DFT results

We ran DFT (r2SCAN) on potassium perrhenate (KReO4) in I4_1/a and found that its formation energy is -2.05 eV per atom. In the lab, it shows a formation enthalpy of -1098 kJ/mol (tetragonal).

We ran DFT (r2SCAN) on FeLi2O4Ti in Cm and found that its formation energy is -2.45 eV per atom.

When TlFeF6 in R-3 is calculated with r2SCAN+U, the formation energy is -2.31 eV per atom.

When Mn3Ni2O8 in C2/m is calculated with r2SCAN+U, the formation energy is -1.67 eV per atom.

We ran MS2 on CaPd7 in Fm-3m and found that its formation energy is -0.22 eV per atom.

We ran hybrid DFT (HSE06) on S2TlY in R-3m and found that its formation energy is -1.66 eV per atom.

We ran optB86b-vdW on AuHf in P4/nmm and found that its formation energy is -0.57 eV per atom.

We ran DFT (r2SCAN) on B10La2Os in Pbam and found that its formation energy is -0.61 eV per atom.

When Cu2HgSSe2 in Cmc2_1 is calculated with DFT (r2SCAN), the formation energy is -0.19 eV per atom.

When nickel hydrazinium sulfate (Ni(N2H5)2(SO4)2) in P-1 is calculated with r2SCAN+rVV10, the formation energy is -0.88 eV per atom.

We ran DFT (r2SCAN) on CaMgPd in Pnma and found that its formation energy is -0.60 eV per atom.

When Cd3MnTe4 in Pmm2 is calculated with r2SCAN+rVV10, the formation energy is -0.52 eV per atom.

When Ag3Cu3P2S8 in P1 is calculated with DFT (r2SCAN), the formation energy is -0.31 eV per atom.

When Mn2P2PdV in Pmc2_1 is calculated with DFT (r2SCAN), the formation energy is -0.61 eV per atom.

We ran r2SCAN+rVV10 on Pb3TiO6 in Cmc21 and found that its formation energy is -1.76 eV per atom.

We ran r2SCAN+rVV10 on BaPd2Sn in Pmmn and found that its formation energy is -0.75 eV per atom.

When BaNb4O6 in P4/mmm is calculated with DFT (r2SCAN), the formation energy is -2.67 eV per atom.

We ran DFT (r2SCAN) on Mn4Si2Tm in Cmmm and found that its formation energy is -0.43 eV per atom.

We ran HSE06+D3 on tetragonal copper chromite in I4_1/amd and found that its formation energy is -1.89 eV per atom. As measured, it has a formation enthalpy of -1293 kJ/mol, or -1.9151 eV/atom (298 K).

We ran DFT (r2SCAN) on CuGaSnSe4 in I-4 and found that its formation energy is -0.51 eV per atom.

We ran r2SCAN+U+rVV10 on α-manganese molybdate and found that its formation energy is -2.02 eV per atom. When MnMoO4 (C2/m) is measured, the formation enthalpy is -284.8 kcal/mol (298 K, solution calorimetry).

We ran r2SCAN+rVV10 on NaBaBS3 in P21/c and found that its formation energy is -1.50 eV per atom.

We ran DFT (r2SCAN) on Al4C7Hf4 in P-3m1 and found that its formation energy is -0.68 eV per atom.

We ran DFT (r2SCAN) on Y2GaP in Cmcm and found that its formation energy is -1.31 eV per atom.

When Mn3Ni in I4/mmm is calculated with revTPSS, the formation energy is -0.08 eV per atom.

When B3Li5Na4O9 in C2/c is calculated with DFT (r2SCAN), the formation energy is -2.31 eV per atom.

When Cd2Ga2Se5 in P2_1 is calculated with r2SCAN+rVV10, the formation energy is -0.73 eV per atom.

We ran DFT (r2SCAN) on Ni7O8 in Fm-3m and found that its formation energy is -1.16 eV per atom.

When Bi3O7Sb in P-1 is calculated with r2SCAN+rVV10, the formation energy is -1.48 eV per atom.

When HfCoGa5 in P4/mmm is calculated with DFT (r2SCAN), the formation energy is -0.34 eV per atom.

We ran DFT (r2SCAN) on Be4RuV in F-43m and found that its formation energy is -0.47 eV per atom.

When hexagonal CsMgCl3 in P63/mmc is calculated with r2SCAN+U, the formation energy is -2.27 eV per atom.